Simulation summary

RPBE ΔSCF on r²SCAN+rVV10 geometries run on adsorbate-free Mo (110) facet, surface Mo atom (bonded to 10 Mo, and to C of the adsorbate; level with the adsorbate-free surface's top heavy atom) beside intact adsorbed benzaldehyde, areal coverage of 0.89 per square nanometer (remark: its lab check passed, but had no case like this) finished: Mo 3d5/2 binding energy (referenced to the Fermi level, calibrated to one measured line) = 227.70 eV, Mo 3d5/2 binding energy shift relative to the substrate peak = -0.20 eV